Simulation summary

Formula & Space group & Case & Theory & Remark & Result & lab value \\
\hline
MgP2 & Cmce, #64 & - & evGW0@PBEsol & - & computed widest DOS gap near the Fermi level EF 1.179 eV; computed HOMO-LUMO energy gap ΔEHL 1.179 eV & - \\
YMn2GeSi(100) & I4mm, #107 & 5.8 Å thick film & HSE & doubtful & work function Φ 4.09 eV & - \\
BaIn3Bi2(001) & C2/m, #12 & 7.9 Å thick film & r²SCAN & - & work function Φ 2.89 eV & - \\
Ti8Nb(110) & I4/mmm, #139 & 18.4 Å thick film & vdW-DF3-opt1 & - & work function Φ 4.34 eV & - \\
Fe4Pt3Pd2 & C2/m, #12 & - & HSE & - & net spin moment 1.65 μB/atom & - \\
LaCu2F6 & C2/m & - & r²SCAN & - & DOS within ~0.2 eV of EF 0.330 states/eV per atom; degree of spin polarisation around EF -100 %; largest local spin magnetic moment μ_spin 0.434 μ_B & - \\
MgVO3 & Cmcm & - & r2SCAN+D3(BJ)-ATM & - & computed widest DOS gap near the Fermi level EF 2.031 eV; computed HOMO-LUMO energy gap ΔEHL 1.814 eV & - \\
Mg2IrAl3 & P6_3/mmc, #194 & - & MS-PBEl & doubtful: it includes the strain energy of another functional's geometry & formation enthalpy -0.43 eV atom⁻¹ & - \\
Ti2GaN MAX phase & - & - & GGA-PBEsol & - & a-axis length 2.976 Å; lattice parameter c 13.21 Å & a = 3.004 Å (hexagonal) \\
Sc2IrCo(110) & Fm-3m, #225 & 8.9 Å thick film & HISS & - & computed bandgap 0.00 eV & - \\
YPdGe2(001) & Cmcm, #63 & 6.4 Å thick film & HSE & - & computed bandgap 0.00 eV & - \\
WMoCuAl9 & P312, #149 & - & GGA-PBEsol & - & DOS within ~0.4 eV of EF 0.481 states/eV per atom & - \\
Cs2SrMgBr6 & Fm-3m, #225 & Sr-site La, dopant: La, 25% & r²SCAN & - & total spin magnetic moment of the cell 1 μ_B; largest local spin magnetic moment μ_spin 0.460 μ_B & - \\
CdZnS2 & Pmn21 & (100) surface, 7.9 Å film & HSE & - & ionization energy 6.79 eV & - \\
YPtSn & P31m, #157 & Y-site La, on 1 of 9 sublattice sites & r2SCAN+SOC & doubtful: it includes the strain energy of another functional's geometry & ΔE_sub 0.22 eV & - \\
Mg2Ga(0001) & P6_3/mmc, #194 & 7.2 Å thick film & HSE12 & doubtful: it includes the strain energy of another functional's geometry & surface formation energy 0.62 J m⁻² & - \\